DFT (r2SCAN) gives a neutral Hf vacancy defect (site 2 of 3) in ordered Hf1.5Zr0.5CN (Pmm2) (32-atom supercell) a mean outward shift of the defect site's first shell of neighbours of 0.118 Å and a largest shift of a host atom of 0.133 Å.
DFT (r2SCAN) gives a neutral La-on-Ga antisite (next to 6 La and 3 Mg) in MgLaGa (P31m) (27-atom cell) a mean outward shift of the defect site's first shell of neighbours of 0.107 Å and a largest shift of a host atom of 0.195 Å.
PBE+D3(BJ) gives a neutral Cl vacancy (site 4 of 4) in Nb3Cl8 (P-3m1) (44-atom cell) a mean outward shift of the defect site's first shell of neighbours of 0.037 Å and a largest shift of a host atom of 0.110 Å.
rVV10 gives a neutral Mo-on-Te antisite (site 1 of 4) in WMoTe4 (P21/m) (24-atom cell) a mean outward shift of the defect site's first shell of neighbours of -0.167 Å and a largest shift of a host atom of 0.471 Å.
DFT (PBE) predicts that neutral antisite In on the Sb sublattice (site 1 of 2) in In3PSb2 (P3m1) (24-atom supercell) has a mean outward shift of the defect site's first shell of neighbours of 0.016 Å and a largest shift of a host atom of 0.073 Å.
DFT (PBE) predicts that a neutral Al vacancy defect in B2 cobalt monoaluminide (Pm-3m) (32-atom supercell) has a mean outward shift of the defect site's first shell of neighbours of -0.009 Å and a largest shift of a host atom of 0.039 Å.
DFT (LDA) predicts that a neutral N vacancy (site 1 of 3) in Lu3In2N5 (C2/m) (30-atom cell) has a mean outward shift of the defect site's first shell of neighbours of 0.025 Å and a largest shift of a host atom of 0.122 Å.
DFT (r2SCAN) predicts that a neutral O vacancy defect (next to 3 Mg and 3 Zn) in Zn2Mg5O7 (C2/m) (56-atom supercell) has a mean outward shift of the defect site's first shell of neighbours of -0.058 Å and a largest shift of a host atom of 0.412 Å.
DFT (PBE) gives a neutral S vacancy defect (next to 1 Fe, 2 Ni and 1 Sb) in NiFeSb2S2 (Pm) (24-atom supercell) (remark: doubtful) a mean outward shift of the defect site's first shell of neighbours of 0.011 Å and a largest shift of a host atom of 0.410 Å.
DFT (PBE) gives a neutral P vacancy (next to 2 Al and 2 Ga) in Ga4AlP5 (Imm2) (30-atom cell) a mean outward shift of the defect site's first shell of neighbours of -0.201 Å and a largest shift of a host atom of 0.229 Å.
DFT (PBEsol) predicts that a neutral S vacancy defect in ordered SnS0.5Se0.5 (R-3m) (28-atom supercell) has a mean outward shift of the defect site's first shell of neighbours of -0.136 Å and a largest shift of a host atom of 0.203 Å.
DFT (r2SCAN) predicts that a neutral Si vacancy defect (next to 1 Ge and 3 Sn) in ordered Sn0.5Ge0.25Si0.25 (P3m1) (32-atom supercell) has a mean outward shift of the defect site's first shell of neighbours of -0.291 Å and a largest shift of a host atom of 0.621 Å.
DFT (r2SCAN) predicts that a neutral Nb vacancy defect in NbTaHfC3 (Imm2) (30-atom supercell) has a mean outward shift of the defect site's first shell of neighbours of 0.088 Å and a largest shift of a host atom of 0.125 Å.
DFT (r2SCAN) gives neutral antisite Al on the Ga sublattice in ordered AlIn0.5Ga0.5O3 (R3) (40-atom supercell) a mean outward shift of the defect site's first shell of neighbours of -0.053 Å and a largest shift of a host atom of 0.063 Å.
DFT (PBEsol) predicts that a neutral F vacancy defect (site 2 of 3) in ordered Na0.8Li0.2F (R-3m) (30-atom supercell) has a mean outward shift of the defect site's first shell of neighbours of 0.080 Å and a largest shift of a host atom of 0.085 Å.
DFT (PBEsol) gives neutral antisite Ni on the Si sublattice (10-fold site) in NiPdSi4 (R-3m) (24-atom supercell) a mean outward shift of the defect site's first shell of neighbours of -0.043 Å and a largest shift of a host atom of 0.164 Å.